LAK on r²SCAN geometries gives a hydroxyl's O at interstitial H (charge +1) in InGaZnO4 (amorphous, low density, 4.75 g/cm³) (remark: such values missed their lab check; a learned potential made the glass; some sites aren't minima in HSE06; some sites include a lasting rearrangement of the glass) an unsigned ¹⁷O QCC (C_Q), avg. of the 3 O(2 In, 1 Ga) sites of 5.37 MHz, an unsigned ¹⁷O QCC (C_Q), avg. of the 3 O(2 In, 1 Zn) sites of 6.42 MHz, a size of the quadrupole coupling C_Q of ¹⁷O (mean over the 3 sites where it's bonded to 3 In) of 5.67 MHz, an unsigned ¹⁷O QCC (C_Q), avg. of the 3 O(1 In, 1 Ga) sites of 6.60 MHz, a size of the quadrupole coupling C_Q of ¹⁷O (mean over the 3 sites where it's bonded to 1 In, 1 Ga and 1 Zn) of 6.04 MHz and an unsigned ¹⁷O QCC (C_Q), avg. of the 7 O(1 In, 2 Zn) sites of 5.34 MHz.
harmonic transition-state theory on rev-vdW-DF2 predicts that the reaction Al(CH2CHCH2)(N(CH3)2)2* → Al(CH2CHCH2)(N(CH3)2)* + N(CH3)2* on Al/Ir-terminated IrAl(110) (remark: this method missed its lab check on barriers) has a base-10 logarithm of the forward reaction rate constant in s⁻¹ at 200 °C of 3.7, a base-10 logarithm of the forward reaction rate constant in s⁻¹ at 300 °C of 5.4, a base-10 logarithm of the forward reaction rate constant in s⁻¹ at 400 °C of 6.6, a log10 of the reverse rate coefficient in s⁻¹ per surface site at 300 °C, for unit coverages of the reacting species of 6.9 and a log10 of the reactive sticking coefficient at 300 °C of 0.0.